First-principles data

crystal  space group  case  theory  remark  result
TaWNb2P4  Amm2  on the lattice of TaWMo2P4  AM05  -  N(E) within ~0.2 eV of EF 0.289 states/eV per atom
stannite Cu2HgSiTe4  I-42m  -3.6% biaxial strain in the (001) plane  MACE-MPA-0 (machine-learned potential)  without LO-TO splitting  top zone-centre optical mode 332 1/cm
TiSnWSe6  Cm  -  PBE+D3(BJ)  -  density 6.941 g cm⁻³; mean nearest-neighbour (NN) spacing 2.569 angstrom; a 19.13 angstrom; unit-cell parameter b 3.462 angstrom; unit cell dimension c 5.958 angstrom; cell angle beta (conventional cell) 91.70 °
Hg4SeTe3  P3m1  on the lattice of Cd4SeTe3  PBEsol  -  mean nearest-neighbour (NN) spacing 2.747 angstrom; Hg-site bond length averaged over the 4 nearest neighbours 2.770 angstrom